crystal	space group	system	functional	remark	result
TaSnS2Se2	-	sheet, +0.8% biaxial strain in its plane	revPBE	-	mean density of states in a window of roughly ±0.2 eV centred on EF 0.389 states/eV per atom
SnNi2Li	Fm-3m	+2% equibiaxial strain in (110), other strain components zero	r2SCAN	-	mean density of states in a window of roughly ±0.2 eV centred on EF 0.628 states/eV per atom; ⟨vF⟩ 5.240 10⁵ m/s; E(ε) − E(0) 8.869 meV per atom; mean in-plane stress (negative in compression) 5.127 GPa
CoNi2Si6	P-3m1	-0.75% biaxial strain in the (0001) plane	TPSS	-	mean density of states in a window of roughly ±0.2 eV centred on EF 0.187 states/eV per atom
PbHgRh2Li4	R3m	fixed Li4Rh2ZnPb cell	PBE	-	mean density of states in a window of roughly ±0.2 eV centred on EF 0.343 states/eV per atom
Sn2CGe	P-4m2	-	PBE	-	mean density of states in a window of roughly ±0.2 eV centred on EF 0.173 states/eV per atom; ⟨vF⟩ 3.830 10⁵ m/s
LiAgO	P4/mmm	2.5 GPa	PBE+D3(BJ)	doubtful	mean density of states in a window of roughly ±0.2 eV centred on EF 0.087 states/eV per atom
Ru	-	ε_biax = +0.75% in the (0001) plane	r2SCAN	-	mean density of states in a window of roughly ±0.2 eV centred on EF 0.764 states/eV per atom; ⟨vF⟩ 7.043 10⁵ m/s; E(ε) − E(0) 2.780 meV per atom; mean in-plane stress (negative in compression) 4.759 GPa
Ta2MoN3	P-6m2	-	PBEsol	-	mean density of states in a window of roughly ±0.2 eV centred on EF 0.385 states/eV per atom; Voigt–Reuss–Hill shear modulus 206.1 GPa; aggregate Young's modulus Y (VRH) 520.3 GPa; elastic modulus C11 643.3 GPa; elastic modulus C12 184.9 GPa; elastic modulus C13 220.3 GPa
In4CuNi	I422	fixed AgCuIn4 cell	PBE	doubtful: the k-mesh, or the interpolation on it, may be too coarse	mean density of states in a window of roughly ±0.2 eV centred on EF 0.549 states/eV per atom
In2GaSeS3	P3m1	+1.5% uniaxial strain along [11-20]	r2SCAN+D3(BJ)	-	mean density of states in a window of roughly ±0.2 eV centred on EF 0.432 states/eV per atom; E(ε) − E(0) 0.325 meV per atom; σ (uniaxial, tension positive) 0.508 GPa
TiReSe4	P-6m2	at 2 GPa	LDA	-	mean density of states in a window of roughly ±0.2 eV centred on EF 0.785 states/eV per atom; maximum atom-resolved spin moment 0.000 μ_B
Ni2OSBr2	Pmm2	-	optB88-vdW	-	mean density of states in a window of roughly ±0.2 eV centred on EF 0.495 states/eV per atom; spin polarisation in the vicinity of the Fermi level 15.49 %; maximum atom-resolved spin moment 0.348 μ_B
ordered Hf0.5Ti0.5Si2	Amm2	+1.5% uniaxial deformation along [100], cell otherwise fixed	r2SCAN+rVV10	-	mean density of states in a window of roughly ±0.2 eV centred on EF 0.215 states/eV per atom
MoZrN2	P-6m2	-	WC	-	mean density of states in a window of roughly ±0.2 eV centred on EF 0.519 states/eV per atom; ⟨vF⟩ 2.534 10⁵ m/s
Nb2CO	P3m1	-	r2SCAN	-	mean density of states in a window of roughly ±0.2 eV centred on EF 0.234 states/eV per atom; ⟨vF⟩ 2.835 10⁵ m/s
Ta2Nb3N5	R-3m	-	optB88-vdW	-	mean density of states in a window of roughly ±0.2 eV centred on EF 0.466 states/eV per atom